Computed values

At the HISS level, Ta2Ni3PdAu2 (space group I212121) (remark: doubtful: it includes the strain energy of another functional's geometry) shows an energy difference ΔE with respect to the C222 ordered configuration of -26.46 meV per atom.
At the vdW-DF-cx level, orthorhombic tantalum niobium silicide (TaNb$_{2}$Si$_{6}$) (space group No. 24) (I212121 order with 67% unlike pairs) (remark: doubtful: it includes the strain energy of another functional's geometry) shows an energy difference ΔE with respect to the C222 ordered configuration of 0.030 meV per atom.
At the DFT (PBEsol) level, monoclinic magnesium cadmium mercury telluride (Mg$_{2}$CdHg$_{2}$Te$_{5}$) (space group No. 5) shows an energy difference ΔE with respect to the C222 ordered configuration of -0.221 meV per atom.
According to HSE06 hybrid DFT, monoclinic indium gallium aluminum arsenide (In$_{2}$Ga$_{3}$AlAs$_{6}$) (space group No. 5) (C2 order with 36% unlike pairs) (remark: doubtful: it includes the strain energy of another functional's geometry) has an energy difference ΔE with respect to the C222 ordered configuration of -1.034 meV per atom.
At the HSE06 hybrid DFT level, orthorhombic STe$_{2}$Zn$_{3}$ (space group No. 21) (P2 order) shows an energy difference ΔE with respect to the C222 ordered configuration of 0.145 meV per atom.
According to r2SCAN+rVV10, orthorhombic lutetium cobalt nickel silicide (Lu$_{2}$Co$_{3}$NiSi$_{4}$) (space group No. 72) (Ibam order with 25% unlike pairs) (remark: doubtful: it includes the strain energy of another functional's geometry) has an energy difference ΔE with respect to the C222 ordered configuration of -5.292 meV per atom.
At the PET-OMAD-S (machine-learned potential) level, Ca2Al3Ga5 (space group Pm) shows an energy difference ΔE with respect to the C222 ordered configuration of 27.45 meV per atom.